First-principles data

optB86b-vdW on r2SCAN geometries gives Ca diffusion via vacancies in RhAl (rhodium aluminide) in Pm3̄m, no. 221 (occupying the Al lattice site, associated with a missing Al atom) (remark: not checked against measurements) an Eb(solute–vacancy), with Eb > 0 for attraction of -0.05 eV. ωB97M-V//r2SCAN+rVV10 gives the reaction O-WF5* + N2H4 → O-WF4(NHNH2)* + HF (co-reactant's ligand exchange; following O-H* + WF6 → O-WF5* + HF; the grafted W is bonded to one O of the surface) on silanol-terminated SiO₂(101) in the α-cristobalite structure, αOH = 4.9 OH/nm² (single silanols only) (1.63 nm² simulation cell) (remark: r2SCAN+rVV10 missed its lab check on barriers; a higher saddle may lie on the way; a lower path may exist) an activation energy from the adsorbed state of 1.38 eV, a TS energy vs. separated reactants of 0.40 eV and a backward barrier from the adsorbed products of 0.44 eV. HISS predicts that a Zn atom occupying a Ga lattice site complexed with a vacancy on the As sublattice (Zn_{Ga}–V_{As}) in ZB gallium(III) arsenide (total magnetic moment 1 μB for q = +1 and 0 μB for q = 0, metastable configuration at q = 0) (remark: one charge is never the lowest (negative U); one vibration describes it poorly; such values missed their lab check) has an energy of the effective phonon mode at charge +1, 1D configuration coordinate for the +1/0 transition of 10 meV, a Huang-Rhys parameter for charge state 0, from the relaxed geometry of charge state +1 of 58, an energy of the effective phonon mode at charge 0, 1D configuration coordinate for the +1/0 transition of 12 meV and an emission linewidth at 0 K for electron capture by the +1 charge state of 0.13 eV. rev-vdW-DF2 predicts that the reaction CH2CHCHC* → CHCHCHC* + H* on Al/Cu-terminated η2-CuAl(001) (axes b < c < a) (remark: not checked against measurements) has a surface reaction energy ΔE, each adsorbate in its own cell of 0.41 eV. PBEsol gives perovskite RbNbO3 (stress-free, space group Amm2, pseudocubic axes a ≤ b ≤ c) (remark: not checked against measurements; the perovskite cell is probably only metastable; one mode may be slightly unstable) an average polar displacement of Nb along a of 0.000 Å, a polar displacement parallel to b averaged over niobium sites of 0.164 Å and an average c-axis polar displacement of niobium atoms of 0.164 Å. r2SCAN+rVV10 gives Hf₀.₅Zr₀.₅O₂:Sr (Pca2₁, 3.12% cation-site substitution, 1.56% of O sites vacant for charge balance) ((001) layer under equibiaxial strain of +1%, one Zr₁₆Hf₁₅SrO₆₃ special quasi-random cell, domain-wall-free polarization reversal through the tetragonal phase) a mean distance moved by the anions relative to the cations of 0.511 Å and an effective charge per anion over the polarisation reversal path of -1.92 e. HSE06 predicts that a Fe atom occupying a Sc lattice site complexed with a vacancy on the Sc sublattice (Fe_{Sc}–V_{Sc}) in cubic scandium(III) oxide (in the lowest-energy configuration along its migration path) (remark: a rival form or path lies close; not checked against measurements) has a relaxation volume at charge -3, Fermi level at the top of the valence band of 6.8 Å³ and a relaxation volume ΔV_rel of the -3 charge state, Fermi energy at the conduction band edge of 2.9 Å³. ωB97X-D3(BJ) gives the product complex of the gas-phase ligand exchange WBr5 + Al(C2H5)3 → W(C2H5)Br4 + Al(C2H5)2Br (doublet) a total spin population on the atoms of the first reactant of 1.01.